Simulation summary

r²SCAN+rVV10 predicts that a neutral Ge atom on Si's site in clean Si(001)-2x1, As top layer (2.36 nm² cell) has a mean length of the Ge atom's bonds to the host (in the ninth atomic layer) of 2.39 Å.
r²SCAN+rVV10 gives the reaction Ge (adatom) + Al (top layer) → Ge (top layer) + Al (adatom) (incorporation of an adatom) on clean AlN(11-20) (1.07 nm² cell) a mean length of the Ge atom's bonds to the host (as an adatom) of 2.46 Å and a mean length of the Ge atom's bonds to the host (in the top layer) of 2.10 Å.